DFT results

CaAu3B in P-6m2; DFT (r2SCAN); energy of formation: -0.1 eV per atom
La2GaFeO6 in R-3; DFT (r2SCAN) (remark: not the ground state); energy of formation: -2.9 eV per atom
Zr2HfLuN in P4/mmm; hybrid DFT (HSE06) (remark: doubtful: it includes the strain energy of another functional's geometry); energy of formation: -0.6 eV per atom
Be2CuAlTe4 in I-42m; hybrid DFT (HSE06) (remark: doubtful: it includes the strain energy of another functional's geometry); energy of formation: -0.5 eV per atom